[PET-OMAD-S+D3(BJ) (machine-learned potential)] ZrMoTeO8 (No. 156) (remark: doubtful: the cell and its end members may not have kept one structure): mixing enthalpy with respect to P-3m1 ZrMo2O8 and P-3m1 ZrTe2O8 = -0.799 meV atom⁻¹